Simulation summary

DFT (r2SCAN) gives Rh2IrPt2 (Immm) a zz component of the Pt electric-field-gradient tensor in its principal axis system of -1.74 ×10²¹ V/m² and a Pt quadrupolar asymmetry parameter ηQ of 0.92.

DFT (r2SCAN) gives CaPdAu (Imma) a zz component of the Au electric-field-gradient tensor in its principal axis system of -30.0 ×10²¹ V/m², an Au quadrupolar asymmetry parameter ηQ of 0.00, an unsigned quadrupole coupling constant (QCC) of Au of 396 MHz and a maximum gold nuclear quadrupole resonance (NQR) frequency of 198 MHz.